Simulation summary

## NiTiTeO₆(210) surface (P4₂nm)
r2SCAN+U results
remark: may be polar
surface formation energy: 1.36 J/m^2